Computed values

Task: estimate the r²SCAN+D3(BJ) result for a two-dimensional structure of monoclinic HfPt4S4Se6 [Cm, No. 8] (1-layer).
Answer: mean electron effective mass 0.55 electron masses

Task: estimate the DFT-PBEsol result for monoclinic ordered Sc0.5Ga0.25Al0.25N [C2/m, No. 12] (remark: doubtful).
Answer: mean electron effective mass 0.43 electron masses

Task: estimate the r²SCAN-L result for trigonal CsLiTeBr6 [P312, No. 149].
Answer: mean electron effective mass 2.09 electron masses

Q: What does mBJ give for orthorhombic RbMgAuTe2 [Cmme, No. 67]?
A: The mean electron effective mass is 0.44 electron masses.

Task: estimate the r²SCAN+D3(BJ) result for a two-dimensional structure of trigonal InGeTe3 [P-31m, No. 162] (4 monolayers) (remark: doubtful).
Answer: mean electron effective mass 0.46 electron masses

Q: What does DFT (r2SCAN) give for Fe2As2TeSe [P-1] (remark: doubtful)?
A: The mean electron effective mass is 1.97 electron masses.

Task: estimate the N12-SX result for a two-dimensional structure of trigonal LaH2I [P-3m1, No. 164] (1-layer).
Answer: mean electron effective mass 0.98 electron masses

Q: What does SOGGA give for monoclinic ZrTi2Sn2S10 [C2/m, No. 12]?
A: The mean electron effective mass is 0.58 electron masses.